{"formula": "Co3Ru2PtSi3", "sg": "Amm2, #38", "case": "at the lattice parameters of Pd3Ru2PtSi3", "xc": "DFT-PBEsol", "magnetic moment per atom [Bohr magnetons per atom]": 0.5}